At the r2SCAN+rVV10 level, LaBi3Se6 (space group #11) shows a distance to the next valence band of 0.06 eV.

At the r2SCAN+rVV10 level, C5H11N3S (space group #14) shows a distance to the next valence band of 0.00 eV.